Within isotropic Eliashberg theory in r²SCAN, Sr$_3$Ga$_3$Al [Imm2] (spin-orbit: if heavy) is found to have an isotropic Eliashberg T$_c$ of 1.0 K. YRhGa [Pnma] was studied in isotropic Eliashberg theory in r²SCAN, where its isotropic Eliashberg T$_c$ equals 1.6 K. Within isotropic Eliashberg theory in r²SCAN, Ba$_2$LaO$_3$ [Immm] is found to have an isotropic Eliashberg T$_c$ of 0.6 K. Ba$_2$CuZn [P6$_3$/mmc] was studied in isotropic Eliashberg theory in r²SCAN, where its isotropic Eliashberg T$_c$ equals 0.4 K. CaPdSi [P21/c] was studied in isotropic Eliashberg theory in PBEsol, where its isotropic Eliashberg T$_c$ equals 0.6 K. MgSc2S3 [P-3m1] was studied in isotropic Eliashberg theory in r²SCAN, where its isotropic Eliashberg T$_c$ equals 2.5 K. Within isotropic Eliashberg theory in r²SCAN, Mo$_7$Tc [Im$\bar{3}$m] is found to have an isotropic Eliashberg T$_c$ of 7.2 K. Within isotropic Eliashberg theory in r²SCAN, Y$_4$MgAg$_3$ [Pmmm] is found to have an isotropic Eliashberg T$_c$ of 0.6 K. Within isotropic Eliashberg theory in r²SCAN, MgZr5N6 [C2/m] is found to have an isotropic Eliashberg T$_c$ of 6.6 K. Within isotropic Eliashberg theory in r²SCAN, Sc2MgGa2 [P4/mbm] is found to have an isotropic Eliashberg T$_c$ of 0.4 K. Within isotropic Eliashberg theory in r²SCAN, Ho$_3$Pd$_3$Ga$_8$ [Immm] is found to have an isotropic Eliashberg T$_c$ of 0.1 K. Within isotropic Eliashberg theory in r²SCAN, Tb$_4$Se$_5$ [I4/m] is found to have an isotropic Eliashberg T$_c$ of 0.1 K.